HfSi2 [Cmcm] (0.2 at.% excess Hf) was studied in RPBE + transition-state theory with r²SCAN vibrations (remark: the same calculation in r2SCAN missed its lab check on diffusion in compounds; a lower path may exist), where its local Arrhenius slope at 300 °C, as an activation energy, of the net-transport (not tracer) diffusivity of Hf in the b direction equals 3.38 eV, its log₁₀(D_b / cm² s⁻¹) for net Hf transport at 100 °C (non-tracer) equals -51.9, its log₁₀(D_b / cm² s⁻¹) for net Hf transport at 300 °C (non-tracer) equals -36.0 and its log₁₀(D_b / cm² s⁻¹) for net Hf transport at 400 °C (non-tracer) equals -31.5.